DFT results

O diffusion along the Σ11 (113)[1-10] symmetric tilt grain boundary in fcc Au
functional: RPBE
remark: the same calculation in r2SCAN missed its lab check
segregation energy from its most stable site in bulk Au (negative if bound): -0.20 eV